Simulation summary

According to LAK on r2SCAN geometries, a Ga atom (bonded to 4 O; 2.60 Å from the defect) at interstitial H (charge -1; as a hydroxyl; nearest metals In at 2.6 Å, Ga at 2.6 Å, Ga at 3.1 Å, In at 3.3 Å and Ga at 3.4 Å) in low-density amorphous InGaZnO4 (5.53 g/cm³) (remark: such values missed their lab check; a learned potential made the glass; metals trap two of the electrons, and in HSE06 such forms are almost never as stable as charge +1) has a ⁷¹Ga quadrupolar coupling constant C_Q of -21.2 MHz.